1. Y2MgGeO6 (space group R-3): HSE06 (remark: without LO-TO splitting) highest optical phonon frequency at Γ 740 cm^-1
2. SnHfO4 (space group Cmmm): PBEsol (remark: without LO-TO splitting) highest optical phonon frequency at Γ 762 cm^-1
3. NaCl-type indium monotelluride, -3% uniaxial strain along [111], other dimensions held: r2SCAN (remark: without LO-TO splitting) highest optical phonon frequency at Γ 92 cm^-1
4. Al2Pd (space group Fm-3m), +4.5% shear strain between [110] and [001]: r2SCAN (remark: without LO-TO splitting) highest optical phonon frequency at Γ 283 cm^-1